Simulation summary

a-InGaZnO4 (low density, 5.53 g/cc), O atom (bonded to 2 Ga and 1 Zn at 1.82 to 1.97 Å), quenched, defect-free, sample ID 7 by r2SCAN (remark: such values missed their lab check; a learned potential made the glass) -> ¹⁷O quadrupole coupling constant (C_Q) 5.88 MHz, electric field gradient asymmetry parameter 0.01